DFT results

interstitial O near the interface of amorphous Al2O3 on amorphous SiO2, 5.6 Å into the amorphous SiO2 from interface 1, bonded to 1 O + 1 Si at charge +1, bonded to 2 Si at charge -2 by hybrid DFT (HSE06) (remark: one site in one model; this method missed its lab check) -> isotropic O-17 hyperfine coupling of the atom with the most spin (charge state -1) -47.1 MHz
interstitial oxygen near the interface between amorphous ZrO2 and the underlying amorphous SiO2, 0.6 Å into the amorphous ZrO2 from interface 1, bonded to 2 O at charge +2, bonded to 2 Si + 1 Zr at charge -2 by hybrid DFT (HSE06) (remark: one site in one model; the defect moves or rebonds away from this site; this method missed its lab check) -> isotropic O-17 hyperfine coupling of the atom with the most spin (charge state +1) -47.8 MHz
interstitial O near the interface of amorphous La2O3 on amorphous SiO2, 3.2 Å into the amorphous La2O3 from interface 1, bonded to 4 La + 1 O at charge +2, bonded to 4 La at charge -2 by hybrid DFT (HSE06) (remark: one site in one model; its depth differs with its charge; this method missed its lab check) -> isotropic O-17 hyperfine coupling of the atom with the most spin (charge state -1) -51.6 MHz
In replacing Hf near the interface of an amorphous HfO2 layer on amorphous InGaZnO4, 1.5 Å into the amorphous HfO2 from interface 1, at a site bonded to 6 O by hybrid DFT (HSE06) (remark: one site in one model; this method missed its lab check) -> isotropic O-17 hyperfine coupling of the atom with the most spin (charge state 0) -47.3 MHz
C_O with added H near the a-SiO2/a-InGaZnO4 interface, 2.2 Å into the amorphous InGaZnO4 from interface 2 by hybrid DFT (HSE06) (remark: one site in one model; the passivant doesn't stay bonded at the defect; this method missed its lab check) -> isotropic O-17 hyperfine coupling of the atom with the most spin (charge state +4) -23.2 MHz
interstitial O near the interface of monoclinic HfO2(001) on amorphous SiO2, 5.2 Å into the amorphous SiO2 from interface 2, bonded to 1 O + 2 Si at charge +1, bonded to 2 Si at charge -2 by hybrid DFT (HSE06) (remark: one site in one model; this method missed its lab check) -> isotropic O-17 hyperfine coupling of the atom with the most spin (charge state +1) -46.6 MHz
Zn on Hf's site near the interface of amorphous HfO2 on amorphous InGaZn4O7, 2.5 Å into the amorphous HfO2 from interface 1, at a site bonded to 7 O by hybrid DFT (HSE06) (remark: one site in one model; this method missed its lab check) -> isotropic O-17 hyperfine coupling of the atom with the most spin (charge state +1) -41.1 MHz
F-decorated O vacancy near the interface of amorphous ZrO2 on amorphous Al2O3, 0.1 Å into the amorphous Al2O3 from interface 1 by hybrid DFT (HSE06) (remark: one site in one model; this method missed its lab check) -> isotropic O-17 hyperfine coupling of the atom with the most spin (charge state +2) -55.7 MHz